First-principles data

DFT-PBE predicts that the (11-20) face of rhombohedral ordered Sn0.25Si0.25Ge0.5 (R3m) (d_slab = 6.3 Å, hydrogen termination) has a surface energy γ relative to the bulk crystal and gas-phase H2 of 0.247 J/m².
SevenNet-l3i5 (machine-learned potential) gives the (110) face of zinc-blende Si0.5Ge0.5 (F-43m) (d_slab = 13.9 Å, hydrogen termination) a surface energy γ relative to the bulk crystal and gas-phase H2 of 0.281 J/m².
DFT-PBEsol gives the (11-20) face of rhombohedral ordered Ge0.75Si0.25 (R3m) (d_slab = 9.9 Å, hydrogen termination) a surface energy γ relative to the bulk crystal and gas-phase H2 of 0.322 J/m².
AM05 predicts that the (110) surface of 3C-SiC (F-43m) (6.2 Å film, hydrogen-capped) (remark: doubtful: it includes the strain energy of another functional's geometry) has a surface energy γ relative to the bulk crystal and gas-phase H2 of -0.027 J/m².
PET-OMAD-S (machine-learned potential) gives the (110) face of zinc-blende Sn0.5Ge0.5 (d_slab = 10.8 Å, hydrogen termination) a surface energy γ relative to the bulk crystal and gas-phase H2 of 0.422 J/m².
DFT (r2SCAN) gives the (0001) surface of 4H-Ge (P63/mmc) (6.7 Å film, hydrogen-capped) (remark: doubtful: it includes the strain energy of another functional's geometry) a surface energy γ relative to the bulk crystal and gas-phase H2 of 0.261 J/m².
DFT-PBE predicts that the (001) surface of diamond cubic Si (Fd-3m) (8.2 Å film, hydrogen-capped) has a surface energy γ relative to the bulk crystal and gas-phase H2 of 0.468 J/m².
SCAN predicts that the (100) surface of SnSi3 (P2/m) (11.4 Å film, hydrogen-capped) (remark: doubtful: it includes the strain energy of another functional's geometry) has a surface energy γ relative to the bulk crystal and gas-phase H2 of 0.202 J/m².
PET-OMat-S (machine-learned potential) predicts that the (11-20) surface of SnSi5 (P3m1) (5.9 Å film, hydrogen-capped) has a surface energy γ relative to the bulk crystal and gas-phase H2 of 0.029 J/m².
PET-OMAD-S (machine-learned potential) gives the (100) face of orthorhombic ordered Ge0.25Si0.75 (Fmm2) (d_slab = 5.8 Å, hydrogen termination) a surface energy γ relative to the bulk crystal and gas-phase H2 of 0.203 J/m².
DFT-PBEsol predicts that the (100) face of tetragonal SiGe5 (I-4m2) (d_slab = 8.0 Å, hydrogen termination) has a surface energy γ relative to the bulk crystal and gas-phase H2 of 0.338 J/m².
DFT-PBEsol predicts that the (010) surface of SnSi2Ge3 (Imm2) (6.1 Å film, hydrogen-capped) has a surface energy γ relative to the bulk crystal and gas-phase H2 of 0.265 J/m².
MACE-MPA-0 (machine-learned potential) gives the (10-10) face of trigonal ordered Ge0.75Sn0.25 (P-3m1) (d_slab = 7.2 Å, hydrogen termination) a surface energy γ relative to the bulk crystal and gas-phase H2 of 0.273 J/m².
PET-MAD-S 1.6 (machine-learned potential) predicts that the (10-11) face of rhombohedral carbon (C) (R-3) (d_slab = 13.4 Å, hydrogen termination) has a surface energy γ relative to the bulk crystal and gas-phase H2 of -1.671 J/m².
DFT (r2SCAN) predicts that the (001) face of orthorhombic ordered Si0.5Sn0.5 (Pmma) (d_slab = 12.2 Å, hydrogen termination) has a surface energy γ relative to the bulk crystal and gas-phase H2 of 0.923 J/m².
AM05 gives the (001) face of alpha-tin (d_slab = 11.6 Å, hydrogen termination) a surface energy γ relative to the bulk crystal and gas-phase H2 of 0.507 J/m².